Simulation summary

At the LAK level, BaSr2Ti3O9 [P4/mmm] shows a computed band gap of 2.4 eV.

At the PBE level, ScGaAlN3 [P3m1] (+1.8% shear strain between [1-100] and [11-20]) shows a mean distance to the nearest neighbour of 2.113 Å, a shortest distance from Sc to its first shell of neighbours of 2.200 Å and a longest distance from Sc to its first shell of neighbours of 2.213 Å.

At the LDA level, TiMoSe4 [P-6m2] (+1.5% uniaxial strain along [0001], other dimensions held) shows a density of states within about 0.2 eV of the Fermi level of 0.227 states/eV per atom.

At the PBEsol level, HfZrGe4Si2O16 [C2/m] (-1.5% biaxial strain in the (001) plane) shows a lattice constant a of 8.762 Å, a lattice constant b of 5.762 Å, a lattice constant c of 10.14 Å, a density of 6.256 g/cm³, a mean distance to the nearest neighbour of 1.865 Å and a shortest distance from Ge to its first shell of neighbours of 1.875 Å.

At the r2SCAN level, ZrWAlC [P3m1] (P3m1 order with 33% unlike pairs) shows a volume of 15 Å³/atom.

According to PBE+D3(BJ), BiSbSe3 [R3m] (+0.5% biaxial strain in the (0001) plane) has an energy relative to the unstrained cell of 0.365 meV/atom and a mean in-plane stress, positive in tension of 0.428 GPa.

At the r2SCAN level, Sr3Zr2SnO9 [P4/mmm] (on the lattice of Sr3Ti2SnO9) shows a hole mass (harmonic mean over directions) of 1.224 m_e.

At the PBE level, Tm2Co14Al3 [R-3m] shows a volume of 13 Å³/atom.